DFT results

r²SCAN predicts that the (1 1 0) surface plane of Pd$_3$S$_4$Y in Pm-3n, cubic (top layer PdS$_2$, then Pd) has a work function of 5.75 eV.
r²SCAN gives the (11-20) surface of ZrRhGa in P-62m (ending in Ga over 2 Zr) a work function of 3.85 eV.